Computed values

* La2NbAsO8 in I-4m2, +2% biaxial strain in the (100) plane: PBEsol energy relative to the unstrained structure 9.821 meV per atom, direction-averaged in-plane stress σip (positive for tension) 4.838 GPa
* RbAuICl in Cm, on the lattice of KAuICl: r2SCAN lowest q = 0 optical phonon frequency ν_opt (minus sign if imaginary) 51.40 1/cm, ε∞ (isotropic average) 2.622, n∞ (orientational average) 1.619
* Zn4SSe3 in Cm: r2SCAN unit-cell edge length a 13.12 angstrom, b-axis length 3.957 angstrom, cell parameter along the c axis 6.854 angstrom, ρ 5.027 g/cc, average nearest-neighbor distance 2.393 angstrom, β (conventional cell) 100.0 degrees
* CdIn2GeO6 in R-3, in the unit cell of CdIn2SnO6: optB88-vdW theoretical lowest direct band-gap energy E_dir 0.563 eV
* LaPtGeN in P4/nmm: PBEsol theoretical bandgap energy 0.0 eV
* CsHg2GaSe4 in I222: r2SCAN+D4 ε∞ (isotropic average) 5.230, n∞ (orientational average) 2.287
* BeAg2TiSe4 in I-4, at 2 gigapascals: CAM-B3LYP theoretical bandgap energy 4.8 eV
* AlBN2 in R3m, +1% isotropic strain within the (0001) plane: PBEsol lowest q = 0 optical phonon frequency ν_opt (minus sign if imaginary) 300.8 1/cm, orientation-averaged phonon thermal conductivity at 300 K 19.08 W/m-K, κph(300 K) perpendicular to the c axis 14.16 W/m-K, lattice contribution to the c-axis thermal conductivity at 300 K 28.91 W/m-K, isotropic average of the lattice thermal conductivity tensor at 300 K in the absence of isotopic disorder 19.24 W/m-K
* Zr3S2Se2Te2 in P3m1: rVV10 volume 27 Å3/atom
* CaAlGa3O7 in P1, uniaxial strain ε = -1% along [010]: HSE06 volume 13 Å3/atom
* LaAu2GeSi in I4mm: PBEsol electronic DOS in a window of about ±0.2 eV centered on the Fermi energy 0.275 states/eV per atom, VRH shear modulus G 49.89 GPa, polycrystalline Young's modulus (Hill) 130.4 GPa, elastic modulus C11 179.2 GPa, elastic modulus C12 54.58 GPa, elastic modulus C13 93.26 GPa
* In4AlSb3P2 in Cm: BEEF-vdW ΔHf -0.1 eV atom⁻¹
* HfCdZn in P4/nmm: PBEsol electron-phonon resistivity at 300 K 27 μΩ-cm
* GaB4As3PSb in P1, uniaxially strained by -2.4% along [100], zero transverse strain: HSE06 theoretical lowest direct band-gap energy E_dir 2.568 eV
* PbFCl-type lanthanum fluoride selenide: PBEsol ΔHf -3.0 eV atom⁻¹
* PbSi4C2Ge3 in Imm2: HISS theoretical bandgap energy 0.0 eV
* CaFe2Si2 in I4/mmm: SCAN+rVV10 volume 15 Å3/atom
* LaPd2Al in Pmmn: PBEsol ΔHf -0.8 eV atom⁻¹
* Cs4Li4PoTe3 in I4mm: r2SCAN lowest q = 0 optical phonon frequency ν_opt (minus sign if imaginary) 45.73 1/cm, ε∞ (isotropic average) 4.371, n∞ (orientational average) 2.091, extraordinary minus ordinary refractive index -0.096
* Li5TaO5 in C2/m: r2SCAN ΔHf -2.5 eV atom⁻¹
* MgZn3F8 in Immm: PBEsol theoretical lowest direct band-gap energy E_dir 4.165 eV
* Sr3MgGe2 in Pn-3m: PBEsol ΔHf -0.4 eV atom⁻¹
* GdCuMnGe2 in I-4m2, -3.6% isotropic strain within the (100) plane: SevenNet-l3i5 (machine-learned potential) energy relative to the unstrained structure 17.83 meV per atom, direction-averaged in-plane stress σip (positive for tension) -4.932 GPa
* TiFe3CoAu in R3m: r2SCAN (remark: doubtful) ρ 9.851 g/cc, average nearest-neighbor distance 2.530 angstrom, unit-cell edge length a 4.832 angstrom, cell parameter along the c axis 11.79 angstrom, mean Co–neighbor distance (6 nearest neighbors) 2.409 angstrom, mean Fe–neighbor distance (6 nearest neighbors) 2.414 angstrom
* Mg3Cu3S4Te2 in P3m1: MACE-MPA-0 (machine-learned potential) VRH shear modulus G 10.32 GPa, polycrystalline Young's modulus (Hill) 28.71 GPa, elastic modulus C11 60.28 GPa, elastic modulus C12 42.00 GPa, elastic modulus C13 27.01 GPa, elastic modulus C33 81.82 GPa
* In3GaPSb3 in R3m: LDA volume 30 Å3/atom
* Sc3Zn2Ga in P4/mmm: r2SCAN ρ 5.016 g/cc, average nearest-neighbor distance 2.881 angstrom, unit-cell edge length a 3.329 angstrom, cell parameter along the c axis 10.02 angstrom, average distance from the Ga site to its 14 nearest neighbors 3.089 angstrom
* MgCdZn5S7 in R3m: r2SCAN lowest q = 0 optical phonon frequency ν_opt (minus sign if imaginary) 30.00 1/cm
* Ge5S2Se6Te2 in P3m1: rVV10 theoretical bandgap energy 0.0 eV
* BaSr3AsBiO in I4mm: r2SCAN average electron effective mass 0.25 m₀
* cesium dibromoiodide in R-3m: HSE06 Debye characteristic temperature from elastic data 87.25 K
* BaSr2Bi2 in P-3m1, in the unit cell of BaSr2Sb2: HSE06 lowest q = 0 optical phonon frequency ν_opt (minus sign if imaginary) 51.63 1/cm